Calculated properties

4H-SnS2, Rh_Sn, 1/8 substitution by r²SCAN+rVV10 → substitution energy E_sub 0.6 eV
Zr4NbPd3 [P4/mmm, tetragonal] by DFT (PBEsol) → N(E) within ~0.2 eV of EF 1.116 states/eV per atom
CaPd4In2Sn [R-3m, rhombohedral] by HSE06 hybrid DFT → N(E) within ~0.4 eV of EF 0.272 states/eV per atom
1T-SiTe2 [P-3m1, trigonal] by r2SCAN meta-GGA → N(E) within ~0.4 eV of EF 0.387 states/eV per atom